DFT results

SnGe₄Se₄Te [R3m, #160], (112̄0) face, thickness t = 4.0 Å / HISS / computed E_gap: 1.66 eV
SnPt₅ [Cmmm, #65], (100) face, thickness t = 10.0 Å / hybrid DFT (HSE06) / computed E_gap: 0.00 eV
Hf₃CSb [Cmcm, #63] / hybrid DFT (HSE06) / computed E_gap: 0.00 eV
BiPb₂ScO₆ [P2₁/c, #14], (010) face, thickness t = 5.8 Å / DFT (r2SCAN) / computed E_gap: 1.83 eV
Pt₂Hf₃Se₁₀ [C2/m, #12] / rVV10 / computed E_gap: 0.19 eV
AuRhMg₂ [Fm3̄m, #225], (110) face, thickness t = 6.7 Å / hybrid DFT (HSE06) / computed E_gap: 0.00 eV
Zn₂WTi₅ [I4/mmm, #139], (100) face, thickness t = 11.3 Å / HISS / computed E_gap: 0.00 eV
Ga₂PtBa [R3̄m, #166] / r2SCAN-L / computed E_gap: 0.00 eV
Sn₂Si₅ [C2/m, #12] / DFT-LDA (remark: doubtful: the gap is so narrow that the bands may be crossed or inverted) / computed E_gap: 0.05 eV
Ti₆O [Cmmm, #65], (100) face, thickness t = 8.8 Å / vdW-DF-cx / computed E_gap: 0.00 eV
Al₂InP₃ [Cc, #9], (010) face, thickness t = 11.9 Å / r2SCAN+D4 / computed E_gap: 1.67 eV
SnMnS₄ [P2/m, #10], sheet, number of layers: 2 / hybrid DFT (HSE06) (remark: doubtful) / computed E_gap: 0.75 eV
GaAgSc [P6̄2m, #189] / hybrid DFT (HSE06) / computed E_gap: 0.00 eV
PdTeI [P4₂/mmc, #131], (001) face, thickness t = 11.2 Å / r2SCAN+SOC (remark: doubtful: the gap is so narrow that the bands may be crossed or inverted) / computed E_gap: 0.04 eV
ErSeI [Pmmn, #59], sheet, 1-layer-thick film / HSE06+D3(BJ) (remark: not the ground state) / computed E_gap: 3.02 eV
Au₆Zr₂Sc [C2/m, #12], (010) face, thickness t = 15.3 Å / hybrid DFT (HSE06) / computed E_gap: 0.00 eV
Ti₂NAs [R3m, #160], (112̄0) face, thickness t = 6.3 Å / hybrid DFT (HSE06) / computed E_gap: 0.00 eV
BaAgO2 [Cmmm] / DFT (r2SCAN) / computed E_gap: 0.00 eV
In₂AuNiPd [P3m1, #156], (112̄0) face, thickness t = 4.3 Å / hybrid DFT (HSE06) / computed E_gap: 0.00 eV
Rh₂HfLa [P4/mmm, #123], (110) face, thickness t = 6.9 Å / HSEsol / computed E_gap: 0.00 eV
TiMg [P4/nmm, #129], (101) face, thickness t = 16.4 Å / hybrid DFT (HSE06) / computed E_gap: 0.00 eV
SrNbNO2 [I4cm], (100) surface, 5.5 Å film / hybrid DFT (HSE06) / computed E_gap: 3.66 eV [lab value: bulk SrNbNO2 (perovskite): optical gap 1.8 eV]
Ga₂Co₃ [P4/mmm, #123], (110) face, thickness t = 5.9 Å / hybrid DFT (HSE06) / computed E_gap: 0.00 eV
ZnSc₃N [R3̄c, #167], (101̄0) face, thickness t = 5.3 Å / r2SCAN+D3(BJ) / computed E_gap: 0.00 eV